Calculated properties

According to RPBE//rev-vdW-DF2, CH2OH/Rh(111) with 1.9 EtCp nm⁻² preadsorbed (surface cell area 1.57 nm²) (remark: the same calculation in rev-vdW-DF2 missed its lab check on clean surfaces) has a formation energy referenced to gas-phase CH4, H2O and H2 of 1.87 eV.
According to HSE06, the (F_O–Al_Sn) defect complex in cassiterite (tin dioxide) (charge +1, spin 1/2, about Cs symmetry, nucleus: F with 2 Sn at 2.18 to 2.19 Å and 1 Al at 2.21 Å, part of the defect, 2.98 Å from the atom with the most spin) (remark: in a test radical the isotropic part was over 25% off the all-electron value) has a ¹⁹F principal hyperfine coupling constant (smallest in magnitude) of -3.44 MHz, an intermediate-magnitude principal value of the ¹⁹F hyperfine tensor of -7.65 MHz, a principal value of A(¹⁹F) with the largest magnitude of -8.12 MHz and an AFC^core(¹⁹F) of 0.78 MHz.
At the optB88-vdW//rev-vdW-DF2 level, an adlayer of Cp on Al/Cu-terminated η2-CuAl(001) (axes b < c < a) (surface cell area 1.23 nm²) (remark: not checked against measurements) shows a mean reaction energy per adsorbate for forming the adlayer from CH4(g) and H2(g), at 0.8 nm⁻² of 4.68 eV, a mean reaction energy per adsorbate for forming the adlayer from CH4(g) and H2(g), at 1.6 nm⁻² of 4.74 eV, a mean reaction energy per adsorbate for forming the adlayer from CH4(g) and H2(g), at 2.4 nm⁻² of 4.74 eV, a mean reaction energy per adsorbate for forming the adlayer from CH4(g) and H2(g), at 3.2 nm⁻² of 4.89 eV, a mean reaction energy per adsorbate for forming the adlayer from CH4(g) and H2(g), at 4.1 nm⁻² of 5.20 eV and a mean reaction energy per adsorbate for forming the adlayer from CH4(g) and H2(g), at 4.9 nm⁻² of 5.44 eV.
At the r²SCAN level, an Y_Mg center in ordered Mg0.5Zn0.5O (No. 26) (alloy with an ordered atomic arrangement) shows an Y–O nearest-neighbour bond length for charge +1 of 2.14 angstrom and an Y off-site displacement, q = +1 of 0.09 angstrom.
According to ωB97X-D3(BJ), gaseous Ta(CH3O)3(OH)2 has a net dipole moment of 0.86 D.
According to HSE06, substitutional Si on the C site near the SiO2/4H-SiC(1-100) interface (site coordinated to 4 Si in the 4H-SiC layer, at a distance of 2.1 Å from interface 2) (remark: one site in one model) has a net spin moment, q = +1 of 1 Bohr magnetons, a d(Si–C), shortest bond of the Si atom, q = +1 of 1.856 angstrom, a q_IAO(Si), charge state +1 of 0.82 e and a peak single-atom spin from Hirshfeld population analysis, on Si, in the +1 charge state of 0.27 Bohr magnetons.
According to HSE06 on r2SCAN geometries, a Zn atom (bonded to 4 O; 2.96 Å from the defect) at interstitial H (charge -1; as a hydroxyl; nearest metals Zn at 2.6 Å, Zn at 2.6 Å, In at 2.7 Å, In at 2.7 Å and Zn at 3.0 Å) in a-In-Zn-O (cation ratio In:Zn = 1:1) (remark: such values missed their lab check; a learned potential made the glass; it may ionize in a larger cell; metals trap two of the electrons, and in HSE06 such forms are almost never as stable as charge +1; includes a lasting rearrangement of the glass) has a ⁶⁷Zn NMR quadrupolar coupling parameter C_Q of 8.7 MHz.
At the HSE06 on r2SCAN geometries level, a Ga atom (bonded to 4 O; 2.84 Å from the defect) at an O vacancy holding one H (charge -1; as H on metal; the missing O was bonded to 1 In and 2 Ga; nearest metals Ga at 1.3 Å, Ga at 1.8 Å, In at 2.4 Å, Ga at 3.1 Å and Ga at 3.6 Å) in a-In-Ga-O (cation ratio In:Ga = 1:5) (remark: such values missed their lab check; a learned potential made the glass; the structure isn't a minimum in HSE06; it may ionize in a larger cell; metals trap two of the electrons, and in HSE06 such forms are almost never as stable as charge +1) shows a gallium-71 quadrupolar coupling C_Q of 19.2 MHz.
According to r²SCAN, an O atom (bonded to 1 Ga and 2 Zn; 3.58 Å from the defect) at interstitial H (charge -1; as H on metal; nearest metals Zn at 1.5 Å, Zn at 1.8 Å, Zn at 1.9 Å, Zn at 2.9 Å and Zn at 3.4 Å) in amorphous In-Ga-Zn oxide (In:Ga:Zn = 2:1:3) (remark: not checked against measurements; a learned potential made the glass; usually not the lowest form at this charge; includes a lasting rearrangement of the glass; without the cell's charged background, about 0.2 eV higher per unit of positive charge; with the core hole its sign may differ) has an O 1s binding energy shift in the initial-state approximation, relative to the O mean in the pristine film of -0.11 eV and an O 1s BE shift (initial state only, same atom, defective minus pristine) of 0.04 eV.
According to GGA-PBEsol, an adsorbed zinc cluster of 3 atoms on the clean Ta-terminated θ-TaN(0001) surface (prior to any reaction with the substrate) (remark: the same calculation in r2SCAN+rVV10 missed its lab check; the heaped form may be barely stable, or a saddle) has a heaped or upright form energy, taken relative to the flat-lying form of 1.31 eV.
According to PBEsol ΔSCF on r2SCAN geometries, an N atom (bonded to 6 Ta at 2.18 to 2.29 Å; 3.2 Å from the defect's centre; 4.4 Å into the electrode from the electrode's outer plane) at an N vacancy (4.4 Å into the electrode from the electrode's outer plane) in a stack of amorphous Al2O3 between TaN(001) electrodes with 4.8 more O per nm² (remark: atoms' shifts narrowly missed their lab check; one small model of the interface; the stack has a lower, rebuilt form) has a N 1s BE (vs. EF, calibrated to one measured line) of 398.07 eV, a N 1s BE shift vs. the mean BE inside the defect-free electrode of -0.36 eV, a ΔE_init(N 1s) relative to the mean binding energy inside the electrode of the defect-free cell of -0.28 eV and a core-hole relaxation part of the N 1s chemical shift with respect to the average line inside the electrode in the pristine structure of -0.08 eV.
At the transition-state theory on RPBE with PBEsol's prefactor level, a single tantalum adatom on titanium (0001) subjected to 3% in-plane biaxial compression (remark: not checked against measurements; the clean slab's structure differs between functionals; only a scale, as the barrier is under 3 kT) shows a hopping rate per path in the easiest direction at 25 °C of 1.2e+11 s⁻¹, a hopping rate per path in the easiest direction at 100 °C of 1.8e+11 s⁻¹, a hopping rate per path in the easiest direction at 250 °C of 2.9e+11 s⁻¹ and a hopping rate per path in the easiest direction at 400 °C of 3.8e+11 s⁻¹.
According to r²SCAN, Zn diffusion by exchange with a vacancy in ruthenium monosilicide (No. 221) (substitutional on the Si site, paired with V_Si) has a QTAIM charge of Zn in the ground-state configuration of 0.50 e, a Zn magnetic moment in the lowest-energy configuration of 0 Bohr magnetons, a relaxation volume in the lowest-energy state of -5.3 Å3, a shortest Zn-Ru distance in the lowest-energy state of 2.57 angstrom and a shortest Zn-Si distance in the lowest-energy state of 2.86 angstrom.
At the DD-PBE0 on HSE06 geometries level, a N_i center in cubic indium oxide (charge +2, spin 1/2, about C1 symmetry, nucleus: In with 5 O at 2.08 to 2.20 Å, 3.49 Å from the atom with the most spin) shows a ¹¹⁵In nuclear quadrupole coupling constant of 148 MHz and a Voronoi atomic spin population ρ of 0.002 electrons.
According to PBEsol on HSE06 geometries, a W_i center in zinc-blende gallium arsenide (No. 216) (charge +3, spin 3/2, about Td symmetry, nucleus: Ga with 4 As at 2.43 to 2.51 Å, 4.73 Å from the atom with the most spin, mean of 12 alike) has a Voronoi atomic spin population ρ of 0.007 electrons.
According to r2SCAN on HSE06 geometries, the (Y_Al–C_O) defect complex in alpha-alumina (No. 167) (charge +1, spin 1/2, about C1 symmetry, nucleus: O with 1 C at 1.54 Å and 3 Al at 1.88 to 2.07 Å, 1.54 Å from the atom with the most spin) (remark: a lower, rearranged state exists; in a test radical the isotropic part was over 25% off the all-electron value) has a ¹⁷O A_iso of -12.5 MHz and an A_dip(¹⁷O) (A∥ = A_iso + 2A_dip) of -6.79 MHz.
At the LAK on r2SCAN geometries level, an O atom (bonded to 1 Ga and 3 Zn; 3.78 Å from the defect) at an O vacancy (charge 0; the missing O was bonded to 1 Ga and 3 Zn; nearest metals Ga at 1.4 Å, Zn at 2.0 Å, Zn at 2.4 Å, Zn at 2.5 Å and Ga at 3.4 Å) in a-Ga-Zn-O (cation ratio Ga:Zn = 1:2) (remark: such values missed their lab check; a learned potential made the glass; includes a lasting rearrangement of the glass) shows a C_Q(¹⁷O) of -1.77 MHz.
At the RPBE-D3//r2SCAN+rVV10 level, WCl5 adsorbed on bare InP(110) (coverage 0.68 per nm², intact) (remark: the same calculation in r2SCAN+rVV10 missed its lab check) shows an adsorption energy (negative if bound) of -1.76 eV.
At the ωB97X-D3(BJ) level, gaseous Cr(C2H4)(CO)4⁺ (quartet, cation of: tetracarbonyl(ethylene)chromium) (remark: a ground state's spin is unsure) shows a ZPE of 2.318 eV.
According to RPBE//rev-vdW-DF2, the decomposition of adsorbed Ir(acac)3 to adsorbed Ir(acac)2 and adsorbed acetylacetonate on the iridium (211) surface precovered with 4.4 aluminum atoms per square nanometer (1.82 nm² cell, acac: acetylacetonate) (remark: DFT didn't follow the whole path) has a transition-state energy referenced to the vapour-phase reactant of 1.03 eV.
At the r2SCAN+rVV10 level, the band of the scissor of SH2 bonded to Zn (3 modes per cell) at the reacting site before the step S-H* + SiMe3(NMe2) → S-SiMe3* + HNMe2 on one-third dissociated H2S monolayer on zinc-blende ZnS(110) (one molecule per surface Zn, fragments SH and H) (cell area 1.2 nm²) (remark: not checked against measurements) shows an absolute IR intensity A per cell (E-field perpendicular to the surface) of 3.0 km/mol.
According to r2SCAN ΔSCF on r2SCAN+rVV10 geometries, an O atom (in C7H12HfNO; bonded to H and Hf, and to La of the surface; accepting an H bond from O) of the adsorbed product of the step O-Hf(C5H5)(NMe2)2* + H2O → O-Hf(C5H5)(NMe2)(OH)* + HNMe2 (earlier: HfCp(NMe2)3 binds at O-H and loses NMe2 as HNMe2) on hydroxyl-terminated hexagonal La2O3(0001) with a surface OH density of 10.0 nm⁻² (coverage = 0.83/nm2) (remark: not checked against measurements; one of several forms of this termination; the surface is metastable, as it has a lower form; the product may have lower forms; a little less sure, as it converged slowly) has an O 1s core-level shift with respect to O bound to 2 H atoms in gaseous H2O of -4.85 eV and an O 1s final-state shift (screening part only) vs. O bonded to 2 H in H2O(g) of -3.27 eV.
At the r2SCAN ΔSCF level, a Ga atom (neighbours O at 1.86, 1.88, 2.00 and 2.01 Å; H at 1.90 Å; nearest metal In at 3.17 Å; 1.9 Å from the defect) at an O vacancy holding one H (charge +1; as H on metal; the missing O was bonded to 2 In and 1 Ga; nearest metals Ga at 2.0 Å, In at 2.1 Å, In at 2.2 Å, In at 3.4 Å and In at 3.6 Å) in a-In-Ga-O (cation ratio In:Ga = 2:1) (remark: not checked against measurements; a learned potential made the glass; includes a lasting rearrangement of the glass; without the cell's charged background, about 0.2 eV higher per unit of positive charge) shows a core-electron binding energy shift ΔCEBE of Ga 2p from the Ga mean in the defect-free film of 0.45 eV.
At the transition-state theory on rev-vdW-DF2//r2SCAN+rVV10 level, the reaction F* + H* → HF(g) (recombinative desorption) at two bonded surface atoms (Ge-F and Ge-H) on otherwise H-saturated Ge(110) (1.36 nm² surface cell) (remark: r2SCAN+rVV10 missed its lab check on barriers) shows a decadic logarithm of the kinetic constant for passing over the barrier, k in s⁻¹, at 300 °C of -2.9, a decadic logarithm of the kinetic constant for passing over the barrier, k in s⁻¹, at 400 °C of -0.5 and a decadic logarithm of the kinetic constant for passing over the barrier, k in s⁻¹, at 500 °C of 1.3.
At the r2SCAN+rVV10 level, Ni on S's site in free-standing monolayer 1T-SnS2 (remark: the same atoms are lower as another defect; a lower bound, as the guest's own compounds aren't counted; not checked against measurements) shows a defect formation energy in the neutral charge state, Sn-rich limit, bulk fcc Ni as the Ni reservoir of 2.16 eV and a defect formation energy in the neutral charge state, S-rich limit, bulk fcc Ni as the Ni reservoir of 2.85 eV.
At the r2SCAN+rVV10 level, a shorted capacitor of polar (Pca21) Hf0.5Zr0.5O2 (001) on Ti-ended TiN(111) and under Ir(111) (8 cation planes thick, ordered alloy, rock-salt TiN and fcc Ir strained to fit the film, abrupt single-domain model, polarization counted from cubic fluorite, polarized away from the top interface, at the interface that the polarization points away from) (remark: not checked against measurements; the top electrode is strained by up to 6.9%; the film became distorted at an interface) shows a height of the first electrode layer above the film's outermost cations of 3.06 angstrom, an interface-plane rumpling on the electrode side of 0.08 angstrom, an areal Bader charge density of the nearer half of the electrode of 0.69 e/nm², an average Bader charge of the film's outermost O atoms of -1.15 e and a maximum height of the film's O atoms above its outermost cation plane of 1.10 angstrom.
At the HSE06 level, a Re_Si center in alpha-quartz silica (charge 0, spin 1/2, about C2 symmetry, nucleus: Si with 4 O at 1.61 to 1.62 Å, 3.11 Å from the atom with the most spin, mean of 2 alike) shows a Voronoi atomic spin population ρ of 0.005 electrons, a s-orbital spin population in the atom's PAW sphere of 0.002 electrons, a l = 1 component of the spin population in the atom's PAW sphere of 0.003 electrons and a d-orbital spin population in the atom's PAW sphere of 0.001 electrons.
According to HSE06, Co on B's site in BN (F-43m) (net spin 1 μB at charge +1 and 2 μB at charge 0) (remark: such values missed their lab check) has a ΔE_rel at q = +1, initial geometry q = 0 of 0.48 eV, a Huang-Rhys parameter for charge state +1, from the relaxed geometry of charge state 0 of 5.6, an effective phonon energy ħΩ in charge state +1, along the +1/0 configuration coordinate of 70 meV, a ΔE_rel at q = 0, initial geometry q = +1 of 0.52 eV, a Huang-Rhys parameter for charge state 0, from the relaxed geometry of charge state +1 of 5.9 and an effective phonon energy ħΩ in charge state 0, along the +1/0 configuration coordinate of 75 meV.
At the HSE06-D3//r2SCAN+rVV10 level, SiH2I2 on GaN(0001) with 75% of top Ga sites capped by OH and 25% by H2O (adsorbed without dissociation, 0.95/nm²) (remark: not checked against measurements; the slab has an unscreened polarization field; the surface is metastable, as it has a lower form; at best metastable, as a reacted form is lower in r2SCAN+rVV10; a bond of the surface opens) shows an adsorption energy (negative if bound) of -1.06 eV.
According to CCSD(T)//ωB97X-D3(BJ), the gas-phase dissociation C2F5CH2OH → CF3CF2CH2O + H (parent molecule: 2,2,3,3,3-pentafluoro-1-propanol) (remark: not checked against measurements) has a dissociation energy at 0 K of 4.56 eV.
According to HISS, interstitial O near the interface of amorphous SiO2 on amorphous InGaZnO4 (5.1 Å into the amorphous InGaZnO4 from interface 1, bonded to 1 O at charge +2, bonded to 1 Ga + 1 In + 1 Zn at charge 0, Fermi level at the VBM of amorphous InGaZnO4, against O2 molecules) (remark: one site in one model; includes a wider rearrangement of the stack; its depth differs with its charge; not checked against measurements) has an E_f (q = +1) of -0.71 eV.
According to HSE06//r2SCAN+rVV10, the (11-20) face of 4H-SiC, initially bare, after uptake of 7.5 H per square nanometre (1.07 nm² surface cell) (remark: r2SCAN+rVV10 missed its lab check on level shifts) has a shift of the vacuum level from the unmodified surface, relative to the potential deep in the slab of -0.55 eV.